Within LAK on r2SCAN geometries, GaAlAs2 (P-4m2) at a substitutional C doping level of 1.4×10²¹/cm³ (12.5% of Al positions) (ordered alloy, periodic array of neutral dopants, at the undoped r2SCAN lattice, no spin-orbit coupling) (remark: not checked against measurements) is found to have a doped-to-undoped conduction band velocity ratio at the filling level for one electron per dopant, corrected for supercell band folding of 0.86, a conduction-band unfolding weight at the nominal Fermi energy for one electron per impurity of 63 %, a carbon admixture in the conduction band at the level reached if each dopant gave one electron of 9.4 % and a host CB weight on the substitution site before doping (at EF for one electron per dopant) of 1.4 %.
Within TASK on r2SCAN geometries, F-43m AlAs with [Te_As] = 1.4×10²¹ cm⁻³ (6.25% of As sites) (periodic array of neutral dopants, at the undoped r2SCAN lattice, no spin-orbit coupling) (remark: not checked against measurements) is found to have a ratio of doped to pristine band group velocity at the Fermi level, with supercell folding corrected for of 1.04, a Fermi-surface spectral weight of the unfolded band of 94 %, a Te-derived fraction of the band at the Fermi level EF of 5.1 % and a pre-doping band weight on the replaced atom at EF of 2.4 %.
GaN (P63mc) with Sc on 1.39% of the Ga sites (6.1×10²⁰ cm⁻³) (periodic array of neutral dopants, at the undoped r2SCAN lattice, no spin-orbit coupling) was studied in LAK on r2SCAN geometries (remark: not checked against measurements), where its doped-to-undoped conduction band velocity ratio at the filling level for one electron per dopant, corrected for supercell band folding equals 0.99, its conduction-band unfolding weight at the nominal Fermi energy for one electron per impurity equals 99 %, its scandium admixture in the conduction band at the level reached if each dopant gave one electron equals 0.5 % and its host CB weight on the substitution site before doping (at EF for one electron per dopant) equals 0.5 %.